Computed values

Ru2SiGe3 (space group P3m1), constrained to the Sn2SiGe3 lattice by DFT-HSE06 (remark: doubtful: a control may not isolate what it is meant to, or may not be quite as described) => D(E) averaged from about 0.2 eV below to about 0.2 eV above EF 0.376 states/eV per atom